Crystal; Case; Theory; Remark; Result
bcc Mo(110) / Mo-terminated A15 Mo3Al(001) junction; listed from the bottom up, matched at 14:4 surface cells, strained by up to 2.3%, close-packed rows parallel; LAK + Landauer transport; "the same calculation in r2SCAN missed its lab check on sharp joins of pure metals; an idealized interface; may not be converged; a lower structure may exist"; "Sharvin-corrected specific resistance 1.99 fΩ m²; mean electron reflectance for upward incidence from the lower Mo 73.0 %; mean reflection probability, electrons incident from upper Mo₃Al 48.1 %; G/A (Landauer) 0.3047 ×10¹⁵ S/m²"
formation of RuH₂(CH₂CHCHCH₂)(CO)₂ from Ru(CH₂CHCHCH₂)(CO)₂ and H₂ by gas-phase oxidative addition; -; ωB97X-D3(BJ); -; "Hirshfeld charge of Ru in the first reactant 0.31 e; length of the reacting H–H bond in the second reactant 0.76 Å; MBO of the reacting H–H bond in reactant 2 1.00"
HfO₂(1̄11) (monoclinic, clean surface); "N atom (in C2H6N; bonded to 2 C, and to Hf of the surface) of the adsorbed product of the step HfCp(NMe2)3 → Hf(C5H5)(NMe2)2* + NMe2*, coverage 0.76 per nm²"; r2SCAN ΔSCF on r2SCAN+rVV10 geometries; "its lab check passed, but had no case like this; the product may have lower forms"; N 1s core-level binding energy (CLBE, from the surface's pre-adsorption vacuum level, aligned to one measured peak) 402.13 eV
isolated neutral Mo–La diatomic system; lowest electronic state found, relative to the separate atoms; scalar-relativistic MP2; not checked against measurements; "V(r = 0.8 Å) 642.9 eV; V(r = 1 Å) 259.6 eV; V(r = 1.1 Å) 163.6 eV; V(r = 1.2 Å) 103.9 eV; V(r = 1.3 Å) 65.11 eV; V(r = 1.4 Å) 39.19 eV"
CH₃C(CH)O/RhSi(011) (MnP-type, Si-terminated, axes b < a < c); -; rev-vdW-DF2; this method missed its lab check; formation energy relative to CH₄(g), H₂O(g) and H₂(g) 2.00 eV
amorphous SiO₂ surface with 4.1 OH groups per nm²; "band of the Si-O stretch of OH bonded to Si (mixed with the motion of the slab's own bonds; the higher in wavenumber of 2 such; 2 modes per cell) at the reacting site after the step O-H* + Hf(NEtMe)4 → O-Hf(NEtMe)3* + HNEtMe, 1.5 nm² cell"; rev-vdW-DF2; "such values missed their lab check in r2SCAN+rVV10; one small patch, and a learned potential made the glass; the product may have lower forms"; intensity-weighted centroid of the harmonic frequencies 952 1/cm
O_i in W(001)/o-Hf₀.₅Zr₀.₅O₂/W(001); 1.9 Å from the electrode's outer plane at interface 1, 7.5×10¹³ per cm²; DFT (PBEsol); one site in one model; "number of electrons transferred from the defect to the electrode (Bader) -0.82; Bader charge of the O atom -1.29 e"
(OH + H)/Si(100)-(2×1) (1 OH and 1 H per dimer, all OH on the same side of the row); "reaction O-[C3H9Si]* + Ru(EtCp)2 → O-Ru(EtCp)* + [C3H9Si]EtCp (Ru(EtCp)2 = bis(ethylcyclopentadienyl)ruthenium) at a full inhibitor layer of (dimethylamino)trimethylsilane (bound by SiMe3(NMe2) + H* → SiC3H9* + C2H7N; 3.4 per nm²), 1.18 nm² cell"; HSE06-D3(BJ)//r2SCAN+rVV10; "not checked against measurements; from a constrained structure, not a true saddle"; apparent barrier (transition state vs. separated reactants) 6.18 eV
gaseous SnH(OMe)3⁺; doublet, cation of: hydridotrimethoxotin; ωB97X-D3(BJ); -; largest O–Sn–O bond angle 109 deg
gaseous Zn(OAc); name: (acetato)zinc; ωB97M-V//ωB97X-D3(BJ); -; "energy change of the cation on relaxation from the neutral geometry -0.26 eV; anion relaxation energy, E(rearranged minimum) − E(neutral geometry) -0.43 eV"
a-Si₃N₄ surface at coverages of 4.3 nm⁻² for F and 4.3 nm⁻² for NH; aniline adsorbed, 1.16 nm² cell; HSE06-D3(BJ)//r2SCAN+rVV10; "not checked against measurements; one patch of a glass that a learned potential made; the slab has a lower form"; adsorption energy of the intact molecule, negative when bound -1.01 eV
zinc(II) oxide; Rh_Zn, net spin 1 μB at charge +2 and 2 μB at charge +1; HISS; such values missed their lab check; free-to-bound emission linewidth at 0 K (electron capture in charge state +2) 0.55 eV